SnAg2TeSe2 (space group Cmc21, no. 36) | r²SCAN+rVV10 | Ag phonon band center: 73 cm-1 | Sn phonon band center: 131 cm-1 | Te phonon band center: 104 cm-1 | Se phonon band center: 142 cm-1
pyrochlore Tc2Nd2O7 | DFT-r2SCAN | Nd phonon band center: 131 cm-1 | Tc phonon band center: 242 cm-1 | O phonon band center: 423 cm-1
PdFeSr2O6 (space group R-3, no. 148) | r²SCAN+U | ⟨ωph⟩: 285 cm-1 | Debye temperature from the first moment of the phonon density of states: 547 K | widest gap in the phonon density of states: 80 cm-1 | zero-point energy correction: 53.0 meV/atom | specific heat capacity at constant volume cV (T = 298 K): 0.480 J g⁻¹ K⁻¹
ZrSmF7 (space group P21, no. 4) | DFT-r2SCAN | avg. on-site spring constant k of Sm: 268 N/m | avg. on-site spring constant k of Zr: 474 N/m | avg. on-site spring constant k of F: 116 N/m
InAu2CuO6 (space group C2/c, no. 15) | HSE06 with spin–orbit coupling | thermopower S (undoped, T = 900 K): -448 μV K⁻¹
SnCs2Ge3O9 (space group P63/m, no. 176), at 600 K | DFT-r2SCAN | phonon frequency below which 50% of the heat is carried: 38 cm-1 | phonon frequency below which 90% of the heat is carried: 236 cm-1
BaAg2Se2 (space group P-3m1), electrons | r²SCAN with spin–orbit coupling | 600 K Seebeck coefficient when doped to 1e+18 carriers per cubic centimeter: -351 μV K⁻¹ | 600 K Seebeck coefficient when doped to 1e+19 carriers per cubic centimeter: -169 μV K⁻¹ | 600 K Seebeck coefficient when doped to 1e+20 carriers per cubic centimeter: -55 μV K⁻¹
cubic InN | DFT-r2SCAN | avg. on-site spring constant k of In: 230 N/m | avg. on-site spring constant k of N: 222 N/m